Compound, Symmetry, Functional, "E_mix (ref. TiPtGe and TiPtSi, both F-43m) [meV atom⁻¹]"
Ti2Pt2SiGe, P-4m2, mBEEF, -0.341